DFT results

- WCoP₂ (No. 194), Cu_Co, 1-in-8 replacement: DFT-LDA density of states within about 0.4 eV of the Fermi level 0.385 states/eV per atom
- GaScCa (No. 129): GGA-PBEsol density of states within about 0.4 eV of the Fermi level 0.750 states/eV per atom
- GaNiRuMg (No. 47), neutral Ru_Mg, cell size N_atoms = 32: r²SCAN+rVV10 density of states within about 0.4 eV of the Fermi level 0.419 states/eV per atom, spin polarisation near the Fermi level -2.91 %, net spin moment of the cell 2.509 μB, largest spin moment on one atom 1.487 μB
- TiHf₆N₇ (No. 166), O_N (site 2 of 4), doped with 4.76% oxygen: GGA-PBEsol density of states within about 0.4 eV of the Fermi level 0.323 states/eV per atom
- C15 Rh₂Lu, Pt_Rh, 1-in-16 replacement: mBEEF density of states within about 0.4 eV of the Fermi level 0.699 states/eV per atom
- NbTaAsP (No. 1), neutral V_P (site 1 of 2), cell size N_atoms = 24: r²SCAN density of states within about 0.4 eV of the Fermi level 0.369 states/eV per atom
- Al₂CrTa₃C₂ (No. 156), neutral Al_Ta (site 3 of 3), cell size N_atoms = 32: DFT-LDA density of states within about 0.4 eV of the Fermi level 0.464 states/eV per atom
- Ir₃La₈ (No. 148): GGA-PBEsol density of states within about 0.4 eV of the Fermi level 1.118 states/eV per atom